DFT results

crystal  symmetry  system  theory  result
trigonal Al₄Fe₃Mn₂  P-3m1  (10-12) facet  r²SCAN  vacuum work function 4.3 eV
Ba2YAg5S6  C2/m  (31-1) surface  r2SCAN+rVV10  surface energy 0.6 J m⁻²
GaAl3P4  P-43m  Ga vacancy  the study of a defect (r2SCAN, against HSE06's band edges, with one trapped carrier's self-interaction removed)  mid-gap defect formation energy in the most favourable chemical-potential limit 3.64 eV
rhombohedral MgLi₄  R-3m  (0001) facet  r²SCAN  vacuum work function 3.3 eV
orthorhombic Sr₄Ba₃O₇  Immm  (1 0 7) facet, atoms: as cut  band alignment in G0W0 (on r2SCAN's bands)  ionization energy (G0W0) 5.10 eV; EA (G0W0) 0.62 eV
tetragonal scandium tantalate (ScTaO₄)  I4₁md  -  r²SCAN  bulk modulus B 213 GPa
8H-zinc sulfide  P6₃mc  -  the study of doping limits (r2SCAN+rVV10, against HSE06's band edges)  upper limit of the Fermi level under n-type doping, measured down from the CBM 0.26 eV; p-type doping limit relative to the valence band maximum -0.36 eV; larger of the n-type and p-type doping limits 0.26 eV
Hg2ZnTe2S  Cmc21  -  r2SCAN+rVV10  modulus of elasticity in shear 17 GPa; Young modulus 47 GPa
orthorhombic Al₅O₃N₃  Pmm2  -  r²SCAN  mean atomic volume 11 Å3/atom
tetradymite Bi₂Te₂S  -  (0001) facet  HSE06, as a correction to r2SCAN+rVV10  HSE06 ionization potential 5.19 eV; EA (HSE06) 4.56 eV
monoclinic Ni₄Fe₃Zr₂  C2/m  -  r²SCAN  formation enthalpy -0.3 eV per atom
La32PN31  Pm-3m  -  r2SCANh  mass per unit volume 6.74 g/cc; formation energy ΔE_cp relative to the most competing phases 35 meV atom⁻¹
CoB12S11O54  P1  -  r2SCAN+rVV10  mean atomic volume 11 Å3/atom
monoclinic RuY₃Ge₃  C2/m  -  r²SCAN  bulk modulus B 96 GPa
CrB-type ScSi  Cmcm  -  r2SCAN+rVV10  Wulff shape elongation 1.11; flatness of the minimum-surface-energy crystal shape 1.03; area fraction of the dominant facet family in the Wulff shape 59 %; weighted surface energy γ̄ (Wulff shape) 1.499 J m⁻²; ΔE_f (5 nm particle) -0.666 eV per atom; particle sphericity from the Wulff construction 0.90
α-Ga₄GeO₈  -  (2 0 -1) facet  band alignment in G0W0 (on r2SCAN's bands)  ionization energy (G0W0) 10.73 eV; one-shot GW electron affinity at the most stable facet 5.65 eV